Simulation summary

With r2SCAN molecular dynamics, we obtain for the recoil ejection of Ge(SH) from the surface of Ge(100)-(2×1), with one SH and one H on each dimer, and every SH on the same side of the row (T = 0 K, supercell area 1.28 nm², one trajectory following a 6.926 eV outward normal recoil of the whole Ge(SH) species, with its Ge atom 2.38 Å deeper than the topmost atom and 3 Ge–Ge bonds to the surface) a pull-back force on Ge(SH) at 173.52 fs of 0.56 eV/Å and a pull-back force on Ge(SH) at 219.72 fs of 0.29 eV/Å.